Crystal  Functional  Remark  Reaction energy for separately adsorbed reactants and products [eV]
elementary step HCOOH* + * → HCOO* + H* on Pt(111)  optB88-vdW//rev-vdW-DF2  not checked against measurements  -0.06